Task: estimate the DD-PBE0 on HSE06 geometries result for a substitutional Ge dopant complexed with a N interstitial defect (Ge_Si–N_i) in diamond cubic elemental silicon (charge 0, spin 1/2, about Cs symmetry, nucleus: Si with 1 N at 1.77 Å and 4 Si at 2.33 to 2.66 Å, 2.66 Å from the atom with the most spin) (remark: rough, as it's sensitive to the k-mesh; the isotropic part lacks core polarization).
Answer: isotropic ²⁹Si hyperfine coupling a -21.0 MHz and axial ²⁹Si hyperfine coupling b (A∥ = a + 2b) -1.49 MHz